Computed values

r²SCAN+rVV10 run on monolayer MoS2 with 2.9 Cl per nm² adsorbed, lateral cell area of 1.40 nm² (remark: a rebuilt layer, which a real surface needn't reach; from a provisional projection; this coverage is unstable against its neighbours, or a lower structure was missed) finished: initial-state average ICOHP of the back bonds to S left unbroken, for surface Mo that gains 1 added Cl neighbours = -3.46 eV, bond-averaged ICOHP for intact back bonds from surface Mo with 1 added Cl to neighboring S, after modification = -3.61 eV